clean ruthenium (0001) surface, reaction Hf(MeCp)2Me(OMe) → C14H19HfO* + H* (by C-H scission; Hf(MeCp)2Me(OMe) = methoxo(methyl)bis(methylcyclopentadienyl)hafnium) at a full inhibitor layer of butylphosphonic acid (bound by BuPO3H2 → PC4H10O3* + ½ H2; 5.7 per nm²), lateral cell area 1.57 nm², under 10 Pa of gas by transition-state theory on r2SCAN+rVV10 (remark: not checked against measurements; a surface atom is drawn up, over an unknown barrier; from a constrained structure, not a true saddle; the reference layer relaxed to a lower form; with estimated vibrations) → log10 of the prefactor of the reaction from the adsorbed state in s⁻¹ (250 °C) 10.5, log10 of the rate constant of the reaction from the adsorbed state in s⁻¹ (250 °C) -64.7
CpH(ads) → Cp(ads) + H(ads) on Rh(111) by rev-vdW-DF2 (remark: not checked against measurements) → reaction energy (each species adsorbed separately) -0.63 eV
gas-phase reaction Ru(iPr-amd)2(CO)2 + NH3 → Ru(NH2)(iPr-amd)(CO)2 + HiPr-amd, iPr-amd: N,N'-diisopropylacetamidinato by ωB97M(2)//PBE0-D3(BJ) (remark: not checked against measurements) → reaction enthalpy at 298 K 148.8 kJ/mol
ZnEt2 adsorbed on amorphous InGaZnO4 with 6.9 OH per nm², molecular adsorbate, areal density 0.43 nm⁻² by rev-vdW-DF2//r2SCAN+rVV10 (remark: not checked against measurements; one small patch, and a learned potential made the glass; the surface is metastable, as it has a lower form) → adsorption energy (negative if bound) -0.91 eV
amorphous indium gallium zinc oxide with an atomic ratio of In:Ga:Zn = 3:2:1, O atom (neighbours Ga at 1.81 Å (which has 4 O), Zn at 1.98 Å (5 O), In at 2.09 Å (5 O); 2.96 Å from the defect) at an O vacancy (charge +2; the missing O was bonded to 3 In and 1 Ga; nearest metals Ga at 2.1 Å, In at 2.3 Å, In at 2.4 Å, In at 2.8 Å and Zn at 2.9 Å) by LAK on r2SCAN geometries (remark: such values missed their lab check; a learned potential made the glass; includes a lasting rearrangement of the glass; the sign means little, as η is near 1) → quadrupole coupling C_Q of ¹⁷O -4.44 MHz, field-gradient asymmetry η 0.92
amorphous Ga-Zn-O with Ga:Zn = 2:1, O atom (bonded to 3 Ga; 2.88 Å from the defect) at an O vacancy holding two H (charge 0; as two H on metals; the missing O was bonded to 3 Ga; nearest metals Ga at 1.9 Å, Ga at 2.0 Å, Ga at 2.4 Å, Ga at 3.3 Å and Ga at 3.4 Å) by HSE06 on r2SCAN geometries (remark: such values missed their lab check; a learned potential made the glass) → quadrupole coupling C_Q of ¹⁷O 6.44 MHz
hydroxylated (-111) surface of monoclinic ZrO2, with 4.5 bridging OH groups per nm², reaction [C5H13O2Si]* + Ru(tmm)(CO)3 → [C5H13O2Si]Ru(tmm)(CO)2* + CO (Ru(tmm)(CO)3 = tricarbonyl(trimethylenemethane)ruthenium) at a full inhibitor layer of trimethoxy(propyl)silane (bound by Si(nPr)(OMe)3 + H* → SiC5H13O2* + CH4O; 2.3 per nm²), less one molecule per cell,, 1.33 nm² surface unit cell by ωB97M-V//r2SCAN+rVV10 (remark: not checked against measurements; from a constrained structure, not a true saddle) → transition-state energy (relative to the separated reactants) 2.27 eV, activation barrier (from the adsorbed state) 3.48 eV
AlCl3 on H-terminated 4H-SiC(000-1), all top-layer C dangling bonds capped by H, molecular adsorbate, areal density 1.02 nm⁻² by rev-vdW-DF2//r2SCAN+rVV10 (remark: not checked against measurements; counts from the monomer, though the vapour can be largely dimers) → adsorption energy (negative if bound) -0.45 eV
Re (space group P63/mmc), Ru substituting for Re at the I2 intrinsic stacking fault on (0001) by r2SCAN meta-GGA (remark: this method missed its lab check) → change in the fault energy per 1% of sites (estimated for a dilute random solution) 9.5 mJ/m²
P2O5-SiO2 glass with an atomic ratio Si:P of 8:1 (model composition Si32P4O74), reaction Si-O + NH3 → Si-NH2 + H-O of one molecule with one Si-O bond, for one representative 1.61 Å Si–O bond, attacked Si coordinated by 4 O, leaving O by 2 Si, Si–O–Si angle 156° by r2SCAN+rVV10 (remark: this method missed its lab check on reaction energies; the glass is a bond-switching model; other bonds change too; the attacked bond doesn't fully break) → reaction energy (from the free gas and the empty glass, negative if favourable) 0.78 eV
a single Mo adatom at a close-packed step of Ir(100) by DFT (PBEsol) (remark: the same calculation in r2SCAN+rVV10 missed its lab check on metal adatoms) → adsorption energy at the step's foot, from the free atom (negative if bound) -7.485 eV
free-standing (101) slab of polar orthorhombic (Pca21) Hf0.5Zr0.5O2 with 8 cation layers, spontaneous polarization along c, Hf and Zr on alternating atomic planes, positive surface decorated with F⁻ and negative surface with H⁺, each at 1 per 37 Å² by LDA on r2SCAN+rVV10 geometries (remark: not checked against measurements; sensitive to the arrangement of H) → vacuum level at the polarization's positive face minus that at its negative face 0.78 eV
H* on Mo(110) with 7.1 pre-adsorbed CO* per nm², 1.12 nm² surface supercell by rev-vdW-DF2 → shortest bond from adsorbate H to surface Mo 1.91 Å
bare TiN(100) versus amorphous SiO2 with 4.1 OH per nm², initial uptake of Mo(C6H6)2 after the inhibitor acetic acid (100 Pa; a layer with a one-molecule gap in each cell wherever it stays), precursor at 10 Pa by transition-state theory on r2SCAN+rVV10 (no better than guessing on published processes) (remark: this method missed its lab check on sticking probabilities; first steps on ideal surfaces, not a film's selectivity; one patch of a glass that a learned potential made; the slab has a lower form; this approach missed its lab check on selectivity; uptake on SiO2 is rough; uptake on TiN(100) is rough) → log10 of the uptake rate on TiN(100) over that on SiO2 (150 °C) -15.7, log10 of the uptake rate on TiN(100) over that on SiO2 (250 °C) -12.5
lone Ir atom on free-standing defective graphene with a two-atom vacancy, in its adsorbed configuration by r2SCAN+rVV10 (remark: this method missed its lab check) → distance from the sheet's mid-plane 0.75 Å
gaseous Ga(NCO)2, name: bis(isocyanato)gallium by ωB97M-V//ωB97X-D3(BJ) → Ga 4s share of the orbital emptied by vertical ionization 41 %, N 2p share of the orbital emptied by vertical ionization 20 %, Ga 4p share of the orbital emptied by vertical ionization 19 %, O 2p share of the orbital emptied by vertical ionization 8 %, share of the orbital emptied by vertical ionization that lies outside the free atoms' occupied shells 5 %, root-mean-square radius of the orbital emptied by vertical ionization 2.0 Å